formula; space group; case; method; remark; substitution energy [eV]
fischesserite Ag3AuSe2; -; P atom occupying a Se lattice site (P_Se), 1 of 8 replaced; WC; doubtful: it includes the strain energy of another functional's geometry; 0.69
tetragonal AgCuHgGeTe4; I-4, #82; Na atom occupying a Hg lattice site (Na_Hg), 1 of 5 replaced; GGA-PBEsol; -; -0.63
monoclinic Sr8RhAu2; C2/m, #12; Cu atom occupying an Au lattice site (Cu_Au), 1 of 6 replaced; optB88-vdW; doubtful: it includes the strain energy of another functional's geometry; 1.67
Cd5Hg3S8; P3m1; Te substituting for S (site 3 of 8), 1 in 24; GGA-PBEsol; -; 0.43
rhombohedral Ga5N2As2Sb; R3m, #160; Ge atom occupying an As lattice site (Ge_As) (site 1 of 2), 1 of 8 replaced; HSE; doubtful: it includes the strain energy of another functional's geometry; 1.28
monoclinic CaGa4O7; C2/c, #15; Se atom occupying an O lattice site (Se_O) (site 1 of 4), 1 of 14 replaced; DFT-LDA; doubtful: it includes the strain energy of another functional's geometry; 4.31
D88 Zr5Si3; -; Ag atom occupying a Zr lattice site (Ag_Zr) (8-fold site), 1 of 20 replaced; HSE; -; 2.32
tetragonal LaNiN; P4_2/mmc, #131; P atom occupying a N lattice site (P_N), 1 of 8 replaced; r2SCAN+rVV10; -; 1.25